Lead at the tin position (PbSn) in MnCoSn₂ (Fm3̄m) (doped with 25% lead) was studied in DFT-PBEsol (remark: not the ground state; doubtful), where its change in average atomic volume equals 6.727 %.

Fluorine at the oxygen position (FO) (next to 3 Mn) in Mn₃BiO₈ (R3̄m) (site fraction 1/16) was studied in DFT-PBE (remark: doubtful), where its change in average atomic volume equals 3.078 %.

Within PBE+D3(BJ), chlorine at the selenium position (ClSe) (next to 3 Sc) in ScNbS₂Se₂ (P3m1) (doped with 25% chlorine) is found to have a change in average atomic volume of 2.914 %.

Within rev-vdW-DF2, antimony at the germanium position (SbGe) (site 1 of 4) in ordered GeS₀.₂₅Se₀.₇₅ (Pm) (doped with 25% antimony) (remark: doubtful) is found to have a change in average atomic volume of 2.319 %.

Aluminum at the zinc position (AlZn) (next to 4 Te) in ordered ZnS₀.₅Te₀.₅ (P3m1) (doped with 25% aluminum) was studied in DFT-r2SCAN (remark: doubtful), where its change in average atomic volume equals 2.513 %.

Silicon at the arsenic position (SiAs) (site 3 of 3) in ordered In₀.₆Ga₀.₄P₀.₄As₀.₆ (R3m) (doped with 16.7% silicon) was studied in DFT-r2SCAN (remark: doubtful: two programs disagree under PBEsol), where its change in average atomic volume equals -0.386 %.

Boron at the germanium position (BGe) (site 2 of 2) in GeO₂ (Cmmm) (doped with 25% boron and biaxially strained by +0.75% in the (110) plane) was studied in DFT-PBE (remark: doubtful), where its change in average atomic volume equals 2.521 %.

Zinc at the thallium position (ZnTl) in MgTlH₃ (Pm3̄m) (site fraction 1/8) was studied in DFT-PBE (remark: doubtful), where its change in average atomic volume equals -2.135 %.

Within DFT-r2SCAN, substitutional arsenic (AsSn) in alpha-Sn (site fraction 1/32) (remark: doubtful: two programs disagree under PBEsol) is found to have a change in average atomic volume of -0.378 %.

Within DFT-PBEsol, Fe substituting for Ni (site 3 of 3) in NiCu (P-6m2) (20% Fe) (remark: doubtful) is found to have a change in average atomic volume of 0.884 %.

Within DFT-r2SCAN, hafnium at the tantalum position (Hf(Ta)) (6-fold site) in Ta₂VN₃ (P6̄) (doped with 25% hafnium) (remark: doubtful) is found to have a change in average atomic volume of 1.577 %.

Within DFT-r2SCAN, tantalum at the niobium position (TaNb) in TiNbN₂ (I4₁/amd) (doped with 10% tantalum) is found to have a change in average atomic volume of 0.103 %.